Computed values

Crystal, Space group, Functional, Remark, Magnetic moment per atom [μ_B/atom]
monoclinic OReSc3, "C2/m, monoclinic", r²SCAN, -, 0.0
rock salt LaTe, -, GGA-PBEsol, -, 0.0
orthorhombic Bi2CaO9Ta2, "Cmc21, orthorhombic", r²SCAN, -, 0.0
tetragonal Ba3GaO5, "I4/mcm, tetragonal", r²SCAN, -, 0.1
Er3AlC, Pm-3m, r²SCAN, 4f moments left out, 0.0
tetragonal FLaS, "P4/nmm, tetragonal", r2SCAN+rVV10, -, 0.0
monoclinic CdO5Se2, "C2/c, monoclinic", r2SCAN+rVV10, -, 0.0
orthorhombic Fe4Si2Y, "Pnnm, orthorhombic", r²SCAN, -, 1.3
orthorhombic In3Mg2Zr, "Cmmm, orthorhombic", r²SCAN, -, 0.0
orthorhombic Ge3SiTi2, "Pmma, orthorhombic", r²SCAN, -, 0.0
cubic InSbTi6, "Pm-3, cubic", r²SCAN, -, 0.9
orthorhombic AlCHf3, "Cmcm, orthorhombic", r²SCAN, -, 0.0
orthorhombic N4TaY3, "Cmmm, orthorhombic", r²SCAN, -, 0.0
Ba2SrO3, P-3m1, r²SCAN, -, 0.0
tetragonal AsCuGeZr, "P4/nmm, tetragonal", r²SCAN, -, 0.0
rock salt CV, "Fm-3m, cubic", r²SCAN, -, 0.0
monoclinic AlCa3Si3, "C2/m, monoclinic", r²SCAN, -, 0.0
orthorhombic CoMnSi, "Pnma, orthorhombic", r²SCAN, -, 1.3
Sc2(SeO3)3, P63/m, r²SCAN, -, 0.0
hexagonal Dy3Hg3Pd2, "P-62m, hexagonal", r²SCAN, 4f moments left out, 0.0
L12 ScGa3, Pm-3m, r²SCAN, -, 0.0
tetragonal BCu2GaSe4, "I-4, tetragonal", r²SCAN, -, 0.0
orthorhombic NSiTa3, "Cmcm, orthorhombic", r²SCAN, -, 0.0